First-principles data

With harmonic transition-state theory on rev-vdW-DF2, we obtain for the reaction (CH3)3CNH2* → (CH3)3CNH* + H* on Mo(110) precovered with 2.7 CH2CHCH2 per nm² (1.12 nm² cell) (remark: this method missed its lab check on clean surfaces' barriers; the barrier may be too high, as the path starts above the reactants' lowest state; may be too fast, as any rise to the separated fragments isn't counted) a log10(k1/s⁻¹), forward step, T = 200 °C of 5.5, a log10(k1/s⁻¹), forward step, T = 300 °C of 6.8 and a log10(k1/s⁻¹), forward step, T = 400 °C of 7.7.
Calculations on the reaction AsH3(g) + Cl* → AsH2* + HCl(g) (exchange with a surface group; the molecule's H atom bonds to the surface group's Cl atom, and the rest of the molecule stays on the surface) at a surface Ga atom on otherwise clean GaP(001)-2×4 with mixed dimers (a neighbouring P bears H, 2.36 nm² cell) with rev-vdW-DF2//r2SCAN+rVV10 (remark: not checked against measurements; includes a rearrangement of the surface; that state lies past the path's highest saddle) yield an adsorption energy prior to reaction (negative values indicate binding) of -0.73 eV.
With HSE06 on r2SCAN geometries, we obtain for an O atom (bonded to 1 In and 2 Ga; 2.96 Å from the defect) at an O vacancy holding two H (charge 0; as two H on metals; the missing O was bonded to 2 In and 2 Ga; nearest metals Ga at 2.2 Å, In at 2.3 Å, In at 2.4 Å, Ga at 2.5 Å and In at 3.4 Å) in amorphous phase of In-Ga-Zn-O with 2:3:1 cation stoichiometry (remark: such values missed their lab check; a learned potential made the glass) a NQCC C_Q for ¹⁷O of 6.10 MHz.
Calculations on gaseous Se(OH)(OEt) (name: ethoxo(hydroxo)selenium) with G0W0@ωB97X-D3(BJ)//ωB97X-D3(BJ) yield a BE of occupied level 1 (levels counted from the highest, degeneracies grouped) of 8.9 eV, a BE of occupied level 2 (levels counted from the highest, degeneracies grouped) of 11.0 eV, a BE of occupied level 3 (levels counted from the highest, degeneracies grouped) of 11.6 eV, a BE of occupied level 4 (levels counted from the highest, degeneracies grouped) of 12.8 eV, a BE of occupied level 5 (levels counted from the highest, degeneracies grouped) of 13.3 eV and a BE of occupied level 6 (levels counted from the highest, degeneracies grouped) of 13.9 eV.
With r2SCAN-D4//ωB97X-D3(BJ), we obtain for the reactant complex (RC) for TaF5 + CH3C(O)OH → Ta(CH3C(O)O)F4 + HF (protolysis, gas phase) (S = 0) (remark: not checked against measurements) a ΔH(298 K) relative to separated reactants of -123.6 kJ mol⁻¹.
Calculations on Cl bound to the B vacancy in TaB2 (tantalum diboride) (space group P6/mmm) (Cl at a site neighboring 1 B) with r²SCAN (remark: the real crystal is probably full of vacancies, unlike this ideal one; rough, from a coarse k-mesh) yield a relaxation volume of 17.6 Å^3.
Calculations on an O atom (bonded to 1 Ga and 3 Zn; 3.02 Å from the defect) at interstitial H (charge +1; as a hydroxyl; nearest metals Ga at 2.4 Å, Ga at 2.5 Å, Zn at 2.6 Å, Zn at 2.7 Å and Ga at 2.9 Å) in amorphous In-Ga-Zn oxide (In:Ga:Zn = 1:3:6) with HSE06 on r2SCAN geometries (remark: such values missed their lab check; a learned potential made the glass) yield a NQCC C_Q for ¹⁷O of -3.57 MHz.
With RPBE//r2SCAN+rVV10, we obtain for the etch step *RuCl3 + *Cl → RuCl4(g) (the Ru is an adatom, and takes Cl from the terrace) on RuAl(110) surface carrying 6.0 Cl atoms per nm² on its terrace (1.00 nm^2 surface supercell) (remark: not checked against measurements; a structure isn't fully relaxed; its electronic state is in doubt; r2SCAN+rVV10's magnetism here may be an artefact; the open-shell product is less sure; the saddle may be that of another motion) an overall barrier including desorption (largest rise from any state to a later one) of 2.45 eV.
With DD-r2SCAN, we obtain for a vacancy–H defect pair (V_C–H_i) in 4H-carborundum (space group P63mc) (C_k site, net magnetic moment 0 μB when the charge is +1 and 1 μB when it is 0) (remark: such values missed their lab check) a relaxation energy in charge state +1, from the equilibrium geometry of charge state 0 of 0.46 eV, a HR factor, q = +1, starting at the q = 0 geometry of 8.2, an effective phonon energy ħΩ in charge state +1, along the +1/0 configuration coordinate of 49 meV, a relaxation energy in charge state 0, from the equilibrium geometry of charge state +1 of 0.44 eV, a HR factor, q = 0, starting at the q = +1 geometry of 7.8 and an effective phonon energy ħΩ in charge state 0, along the +1/0 configuration coordinate of 50 meV.
With RPBE//rev-vdW-DF2, we obtain for SiH2I2* → SiHI2* + H* on I-precovered, Si-terminated TaSi2(10-12) (6.5 I/nm²) (cell cross-section 1.53 nm^2) (remark: the surface itself rearranges; the layer rearranges into a higher form than its reference, and a lower one may exist; the barrier may be far too high, as the path may not begin at the reactant's lowest pose; the search may have missed a lower arrangement of the layer; a lower path, on which other bonds change too, may exist) a reverse barrier height, Eb,rev, from products at infinite separation on the surface of 1.60 eV.
With GGA-PBEsol, we obtain for the band of the bend of OH bonded to Hf and In (the higher in wavenumber of 2 such; one mode per cell) at the reacting site after the step O-HfCl3* + H2O → O-HfCl2(OH)* + HCl (earlier: HfCl4 binds at O-H and loses Cl as HCl) on amorphous InGaZnO4 with 6.9 OH per nm² (1.2 nm² cell) (remark: not checked against measurements; one small patch, and a learned potential made the glass; other bonds also changed, which the equation doesn't show; the product may have lower forms; rough, from few k-points) an infrared intensity per cell, sum of the two in-plane polarizations of 210 km/mol.
Calculations on the recoil ejection of TiF from the surface of fluorinated anatase TiO2(101), with 5.2 terminal F and 5.2 bridging F per nm² (one trajectory at a recoil energy of 24.8 eV, collective outward-normal kick to TiF including bridging ligands, 5 Ti-O and 1 F-Ti surface bonds, Ti 2.80 Å below the highest atom, 1.16 nm² cell, 0 K, departing species defined as the kicked atoms and any ligands hanging on them, excluding any that split off) with r2SCAN molecular dynamics yield a m_sph of the departing fragment at t = 6.46 fs of 0.00 μ_B, a m_sph of the departing fragment at t = 13.24 fs of 0.00 μ_B, a m_sph of the departing fragment at t = 20.48 fs of 0.00 μ_B, a m_sph of the departing fragment at t = 27.1 fs of 0.00 μ_B, a m_sph of the departing fragment at t = 35.97 fs of 0.00 μ_B and a m_sph of the departing fragment at t = 46.32 fs of 0.00 μ_B.
Calculations on a struck O lattice atom in HfO2 (hafnium(IV) oxide) (monoclinic baddeleyite, a < b < c, β = 99°, bonded to 4 Hf, 192-atom supercell at 0 K, recoil along [-0.2 -0.29 -1], 33° from pointing at a bonded neighbour, impact parameter 0.9 Å to the O atom 2.5 Å ahead) with r2SCAN molecular dynamics (remark: this method missed its lab check in oxides; from the kinematics of one head-on collision with a free atom) yield a minimum hydrogen ion kinetic energy to reach the recoil threshold for any stable defect of 184 eV, a minimum helium ion kinetic energy to reach the recoil threshold for any stable defect of 64.0 eV, a minimum boron ion kinetic energy to reach the recoil threshold for any stable defect of 42.6 eV, a minimum fluorine ion kinetic energy to reach the recoil threshold for any stable defect of 41.3 eV, a minimum argon ion kinetic energy to reach the recoil threshold for any stable defect of 50.2 eV and a minimum arsenic ion kinetic energy to reach the recoil threshold for any stable defect of 70.7 eV.
Calculations on substitutional Ir on the Ru site in Al3Ru2 (space group I4/mmm) with optB86b-vdW on r2SCAN geometries (remark: not checked against measurements) yield an Ir impurity formation energy, referenced to bulk Ir and bulk Ru of -0.69 eV.
Calculations on a Ga atom (with a share of the trapped electrons; neighbours O at 1.89, 1.93 and 1.93 Å; nearest metal Zn at 2.51 Å; 1.71 Å from the defect) at an O vacancy (charge 0; the missing O was bonded to 1 Ga and 3 Zn; nearest metals Zn at 1.6 Å, Ga at 1.7 Å, Zn at 2.3 Å, Zn at 2.5 Å and In at 3.2 Å) in amorphous In-Ga-Zn oxide (In:Ga:Zn = 3:2:1) with r²SCAN (remark: such values missed their lab check; a learned potential made the glass) yield a nuclear quadrupole coupling constant C_Q of ⁷¹Ga of -15.0 MHz and a ηQ of 0.43.
With r2SCAN+rVV10, we obtain for the reaction Si-O + H2S → Si-SH + H-O of one molecule with one Si-O bond in Si30C10O55H30 model of organosilicate glass (SiCOH) with a methyl-to-silicon ratio of 1:3 (transition structure for scission of a representative 1.6 Å bond in a 145° Si–O–Si bridge, target Si bound to 4 O, departing O to 2 Si) (remark: the glass is a bond-switching model) a Bader charge on the attacked Si atom of 3.17 e, a Bader effective charge of the departing O atom of -1.51 e, an atoms-in-molecules (AIM) net charge of the molecule's sulfur of -0.49 e and a Bader charge of the transferred hydrogen of 0.53 e.
With r2SCAN+rVV10, we obtain for PCl3 on a distorted clean cubic TaN(100) surface (coverage 0.65 per nm², reacted: split into P (on N and Ta) and 3 × Cl (on Ta), 3 P-Cl bonds opened) (remark: the thin slab distorts; the surface is metastable, as it has a lower form) a Σq_Bader over the original adsorbate atoms of -1.81 e and a Δφ upon adsorption of 1.31 eV.
Calculations on a Ca–Ca defect pair (Ca_Al–Ca_Al) in 2H-aluminium nitride (lowest formation energy configuration for each q) with DD-r2SCAN (remark: not checked against measurements) yield a lowest principal value of the elastic dipole tensor for q = -1, EF = E_VBM (positive = expansive) of 19.4 eV, an intermediate principal value of the force dipole tensor (elastic dipole, positive for dilation of the crystal) in the -1 charge state, EF at the valence band top of 42.2 eV and a largest principal value of the elastic dipole tensor in charge state -1 with the Fermi level at the VBM (positive for lattice expansion) of 43.4 eV.
With rev-vdW-DF2, we obtain for the band of the C-B stretch of BH2 bonded to C and Si (mixed with the Si-C stretch of C bonded to B and three Si; one mode per cell) at the reacting site after the step BH3(g) → BH2* + H* (at the two atoms of one dimer (bare Si and bare C)) on adsorbate-free Si(001)-(2x1) (supercell cross-section 2.4 nm²) (remark: the product may have lower forms) a mean bond distance of the stretching bonds of 1.559 Å.
Calculations on B on Si's site next to a vacancy of N in β-Si3N4 (space group P63/m) (on the N site with 3 Si neighbours at a mean 1.73 Å, net spin 0 μB at charge 0 and 1 μB at charge -1) with HSE (remark: one charge is never the lowest (negative U); such values missed their lab check) yield a relaxation energy in charge state 0, from the equilibrium geometry of charge state -1 of 0.87 eV, a HR factor, q = 0, starting at the q = -1 geometry of 17, an effective phonon energy ħΩ in charge state 0, along the 0/-1 configuration coordinate of 43 meV, a relaxation energy in charge state -1, from the equilibrium geometry of charge state 0 of 0.78 eV, a HR factor, q = -1, starting at the q = 0 geometry of 16 and an effective phonon energy ħΩ in charge state -1, along the 0/-1 configuration coordinate of 41 meV.
Calculations on a surface Ru atom (bonded to H and 9 Ru, and to Si of the adsorbate; 1.1 Å below the adsorbate-free surface's top heavy atom) beside reacted SiH2(NHtBu)2 (split into C8H20N2Si (on O and Ru) and 2 × H (on Ru)) on O(2×2)/Ru(0001) surface with hcp-site O at 1/4 ML coverage (at a coverage of 0.57/nm²) with PBEsol ΔSCF on r2SCAN+rVV10 geometries (remark: its lab check passed, but had no case like this; other products may be lower) yield a Ru 3d5/2 core-level binding energy relative to EF (calibrated against one experimental peak) of 279.66 eV and a Ru 3d5/2 binding energy shift relative to the substrate peak of -0.33 eV.
Calculations on zinc interfacial diffusion at the coincidence-lattice interface of Cu(111) against Ru(0001) (coincidence lattice with 13:12 surface cells, θ = 16.1°, ε(Ru) = -2.7%, -2.7%) with GGA-PBEsol (remark: the same calculation in r2SCAN missed its lab check; an idealized interface) yield an E_seg relative to the most stable bulk Cu site (negative = bound) of -0.12 eV.
Calculations on gaseous WF3 (name: tungsten trifluoride) with G0W0@ωB97X-D3(BJ)//ωB97X-D3(BJ) (remark: not checked against measurements; a ground state's spin is unsure) yield a BE of occupied level 1 (levels counted from the highest, degeneracies grouped) of 9.0 eV, a BE of occupied level 2 (levels counted from the highest, degeneracies grouped) of 10.0 eV, a BE of occupied level 3 (levels counted from the highest, degeneracies grouped) of 15.3 eV, a BE of occupied level 4 (levels counted from the highest, degeneracies grouped) of 15.6 eV, a BE of occupied level 5 (levels counted from the highest, degeneracies grouped) of 16.2 eV and a BE of occupied level 6 (levels counted from the highest, degeneracies grouped) of 16.8 eV.
With r2SCAN with half a core hole, we obtain for an O atom (neighbours Ga at 1.80 Å (which has 5 O), Zn at 2.00 Å (5 O), In at 2.12 Å (5 O); 3.04 Å from the defect) at an O vacancy (charge +2; the missing O was bonded to 2 Ga and 1 Zn; nearest metals Ga at 1.9 Å, Zn at 2.1 Å, Ga at 2.6 Å, Ga at 3.2 Å and Zn at 3.3 Å) in amorphous phase of In-Ga-Zn-O with 1:3:2 cation stoichiometry (broadening of 1 eV, energy axis shifted so the ZnO peak matches experiment) (remark: not checked against measurements; a learned potential made the glass) an O K-edge XANES peak height (absolute cross section, peak 1 of 2) of 1.06 Mb and an O K-edge XANES peak height (absolute cross section, 2nd of 2 peaks) of 1.02 Mb.